crystal & space group & theory & result \\
\hline
Te2Se & Cmcm & r2SCAN+rVV10 & density of states at the Fermi level with spin-orbit coupling 0.60 per eV per atom \\
Sr2MgPd3Sn4 & P-4m2 & r2SCAN meta-GGA & density of states at the Fermi level with spin-orbit coupling 0.46 per eV per atom \\
IrAgGa4 & Cmmm & r2SCAN meta-GGA & density of states at the Fermi level with spin-orbit coupling 0.24 per eV per atom \\
monoclinic Sc$_{4}$SbPSe$_{2}$ & P2/m, No. 10 & r2SCAN meta-GGA & density of states at the Fermi level with spin-orbit coupling 0.46 per eV per atom \\
YPt6B2 & P6/mmm & r2SCAN meta-GGA & density of states at the Fermi level with spin-orbit coupling 0.32 per eV per atom; cohesive energy with SOC 5.98 eV atom⁻¹ \\
monoclinic BaIn$_{3}$Sn$_{2}$ & C2/m, No. 12 & r2SCAN meta-GGA & density of states at the Fermi level with spin-orbit coupling 0.34 per eV per atom \\
triclinic Hf$_{2}$Mn$_{17}$ & P1, No. 1 & r2SCAN meta-GGA & density of states at the Fermi level with spin-orbit coupling 0.59 per eV per atom; cohesive energy with SOC 3.48 eV atom⁻¹ \\
LaPt2GaSi & P4/nmm & r2SCAN meta-GGA & density of states at the Fermi level with spin-orbit coupling 0.49 per eV per atom \\